DFT results

When C substituting for N (C_N) in alpha-NaFeO2-type SrHfN2 (#166) (under the most favorable growth conditions for the defect) is calculated with r²SCAN with HSE06 band edges (remark: further charges may be stable), the E_f(q = +3, E_F = E_VBM) is 0.35 eV, the E_f(q = +2, E_F = E_VBM) is 1.36 eV, the E_f(q = +1, E_F = E_VBM) is 1.60 eV, the E_f(q = 0, E_F = E_VBM) is 2.11 eV and the E_f(q = -1, E_F = E_VBM) is 2.81 eV.